First-principles data

Formula & Case & Theory & Remark & Harmonic wavenumber (intensity-weighted mean) [cm-1] \\
\hline
hydroxylated α-cristobalite SiO$_{2}$(101) (single silanols, 4.9 OH/nm²) & band of the bend of OH bonded to Si (mixed with the Si-O stretch of OH bonded to Si; the higher in wavenumber of 2 such; 4 modes per cell) at the reacting site after the step Hf-O-H* + HfCl4 → Hf-O-HfCl3* + HCl (earlier: HfCl4 binds at O-H and loses Cl as HCl, then H2O replaces the grafted group's Cl with OH, releasing HCl (three times)), computational cell 1.6 nm² in area & rev-vdW-DF2 & such values missed their lab check in r2SCAN+rVV10; the product may have lower forms & 902 \\
clean, 2×1-reconstructed (001) face of silicon & band of the bend of SiH bonded to three Si (2 modes per cell) at the reacting site after the step SiH4(g) → SiH3* + H* (at neighbouring atoms of two dimers in one row (bare Si and bare Ge)), computational cell 2.4 nm² in area & PBEsol & the product may have lower forms & 587 \\